First-principles data

- slab model of the orthorhombic Pca21 HfO2 (011) surface (free-standing, 8 cation layers), polar axis [001], HCl-covered surfaces (3 HCl/37 Å² each): r²SCAN+rVV10 (remark: not checked against measurements; the bare film is only metastable; it may have no barrier to the lower form; some molecules are loosely bound and turn easily; sensitive to the arrangement of H; only metastable) IP − IP_bare (each from the bulk valence band edge and averaged over both faces) 1.71 eV
- a free-standing (011) film of 8 cation layers cut from monoclinic (P21/c) Hf0.5Zr0.5O2, Hf and Zr in alternate planes, with 1 HF taken up on each face per 38 Å² cell: one-shot HSE06 on r²SCAN+rVV10 orbitals and geometries (remark: not checked against measurements; sensitive to the arrangement of H) IP − IP_bare (each from the bulk valence band edge and averaged over both faces) 1.29 eV
- slab model of the orthorhombic Pca21 ZrO2 (101) surface (free-standing, 8 cation layers), polar axis [001], 1 added O (peroxo) per side per 37 Å² cell: one-shot HSE06 on r²SCAN+rVV10 orbitals and geometries (remark: not checked against measurements; the bare film is only metastable; it may have no barrier to the lower form; only metastable) IP − IP_bare (each from the bulk valence band edge and averaged over both faces) 0.49 eV